[r2SCAN meta-GGA] hafnium zirconate [No. 88], neutral point defect Va_Zr, 24 atoms per supercell: mean outward shift of the defect site's first shell of neighbours = 0.031 Å, largest shift of a host atom = 0.238 Å
[r2SCAN meta-GGA] BaCaMgZn [F-43m], neutral Ba-on-Ca antisite, 32-atom cell: mean outward shift of the defect site's first shell of neighbours = 0.133 Å, largest shift of a host atom = 0.134 Å
[DFT (PBEsol)] Co6MoTi [No. 25], neutral point defect Mo_Ti, 32 atoms per supercell: mean outward shift of the defect site's first shell of neighbours = -0.009 Å, largest shift of a host atom = 0.019 Å
[r2SCAN meta-GGA] RbKSe5 [Cm], neutral K vacancy, 28-atom cell: mean outward shift of the defect site's first shell of neighbours = 0.048 Å, largest shift of a host atom = 0.285 Å
[r2SCAN meta-GGA] GeSi11 [No. 42], neutral point defect Va_Si (site 7 of 8), 36 atoms per supercell: mean outward shift of the defect site's first shell of neighbours = -0.199 Å, largest shift of a host atom = 0.464 Å
[r2SCAN meta-GGA] GaMg4Sn3 [No. 123], neutral point defect Va_Sn (site 2 of 2), 32 atoms per supercell: mean outward shift of the defect site's first shell of neighbours = -0.083 Å, largest shift of a host atom = 0.160 Å
[r2SCAN meta-GGA] HfRh2Ga [P4/mmm], neutral Hf vacancy, 32-atom cell: mean outward shift of the defect site's first shell of neighbours = -0.044 Å, largest shift of a host atom = 0.143 Å
[r2SCAN meta-GGA] C3OTi4 [No. 166], neutral point defect Va_Ti (next to 3 C and 3 O), 32 atoms per supercell: mean outward shift of the defect site's first shell of neighbours = 0.103 Å, largest shift of a host atom = 0.154 Å
[r2SCAN meta-GGA] Ti7Nb3Ga3Sb3 [P-62m], neutral Ga-on-Sb antisite, 32-atom cell: mean outward shift of the defect site's first shell of neighbours = -0.095 Å, largest shift of a host atom = 0.174 Å
[r2SCAN meta-GGA] Nb4AsP3 [Pmm2], neutral As vacancy (site 1 of 2), 32-atom cell: mean outward shift of the defect site's first shell of neighbours = -0.010 Å, largest shift of a host atom = 0.060 Å
[r2SCAN meta-GGA] CNNb2 [No. 187], neutral point defect Va_Nb (next to 6 N), 32 atoms per supercell: mean outward shift of the defect site's first shell of neighbours = 0.087 Å, largest shift of a host atom = 0.096 Å
[r2SCAN meta-GGA] Co9NbTaW [No. 38], neutral point defect W_Co (next to 8 Co, 2 Nb, 1 Ta and 1 W), 24 atoms per supercell: mean outward shift of the defect site's first shell of neighbours = 0.052 Å, largest shift of a host atom = 0.107 Å